Computed values

Calculations on Zn2InGaP2O2 (space group Pm) (periodic 1/1 multilayer) with r2SCAN yield an average bond length from In to its 2 closest atoms of 2.173 angstrom and an average bond length from Ga to its 2 closest atoms of 2.124 angstrom.